compound & symmetry & case & theory & result \\
\hline
CaMn3Al9 & C2/m & double counting: fixed, kelvin: 600 & r²SCAN+DMFT at 600 K with a fixed double counting, paramagnetic & DMFT gap in the paramagnetic phase 0.0 eV; largest instantaneous local magnetic moment along one axis from DMFT 2.24 Bohr magnetons \\
HfAsTe & Immm & - & r²SCAN+rVV10 & bulk elastic modulus 93 GPa \\